Calculated properties

compound  symmetry  method  ΔEf [eV/atom]
GeIrO3  Pmn21  r²SCAN  -1.12
VOSe  C2/m  r2SCAN+rVV10  -1.74